Simulation summary

compound & theory & remark & 0 K thermochemical threshold energy [eV] \\
\hline
the gas-phase ion-pair formation e⁻ + AlCl2(NCO) → AlCl2⁺ + NCO⁻ + e⁻ & CCSD(T)//ωB97X-D3(BJ) & not checked against measurements & 9.46 \\